crystal & functional & stiffness matrix element C12 [GPa] & stiffness matrix element C44 [GPa] & largest single-site spin moment (m$_{max}$) [μB] & Poisson's ratio (Voigt–Reuss–Hill average) & longitudinal wave velocity of the polycrystalline aggregate [km/s] & aggregate shear-wave velocity V$_S$ [km/s] \\
\hline
B2 PuSe & BLYP & 34.78 & 19.39 & 5.684 & 0.314 & 2.920 & 1.519 \\